First-principles data

crystal & space group & functional & enthalpy of formation [eV atom⁻¹] \\
\hline
AuAgSn$_4$ & P2/m & PET-OMAD-S (machine-learned potential) & -0.1 \\